DFT-PBE gives Cs5GdO4 (space group I-4) a volumetric mass density of 4.07 g cm⁻³, an energy above the convex hull of competing phases of 27 meV/atom and a cohesive energy of the solid of 3.57 eV/atom.
DFT-PBE gives LaHgTl (space group P63mc) a volumetric mass density of 10.36 g cm⁻³, an energy above the convex hull of competing phases of -12 meV/atom, a cohesive energy of the solid of 2.60 eV/atom and a density of states at the Fermi level of 0.09 per eV per atom.
DFT-r2SCAN gives iron titanium oxide (Fe3TiO6) (space group R3) a volumetric mass density of 5.10 g cm⁻³, an energy above the convex hull of competing phases of 31 meV/atom and a cohesive energy of the solid of 5.69 eV/atom.
r2SCAN+rVV10 gives B2 PbS a volumetric mass density of 8.41 g cm⁻³, an energy above the convex hull of competing phases of 241 meV/atom, a cohesive energy of the solid of 3.52 eV/atom and a density of states at the Fermi level of 0.22 per eV per atom. Experiment gives PbS (Fm-3m) a cohesive energy of 570 kJ/mol (heats of formation). Experiment gives PbS (cubic, Fm-3m) a density of 7.5 g/cm³.
r2SCAN+U gives iron chloride (FeCl2) (space group I-42d) a volumetric mass density of 2.60 g cm⁻³ and an energy above the convex hull of competing phases of 74 meV/atom. Measurements on FeCl2 (lawrencite, R-3m) find a density of 3.16 g/cm³ (specific gravity).
DFT-PBE predicts that intermetallic Ta2VRu3 (space group C2/m) has a volumetric mass density of 12.94 g cm⁻³, a cohesive energy of the solid of 7.29 eV/atom and a density of states at the Fermi level of 0.61 per eV per atom.
r2SCAN+D4 gives emplectite CuBiS2 a volumetric mass density of 6.46 g cm⁻³ and an energy above the convex hull of competing phases of -4 meV/atom. Experimentally, it has a density of 6.38 g/cm³ (emplectite).
r2SCAN+rVV10 predicts that ordered KMg0.5Cd1.5Bi2 (space group P-4m2) has a volumetric mass density of 6.71 g cm⁻³, an energy above the convex hull of competing phases of 19 meV/atom, a cohesive energy of the solid of 2.08 eV/atom and a density of states at the Fermi level of 0.42 per eV per atom.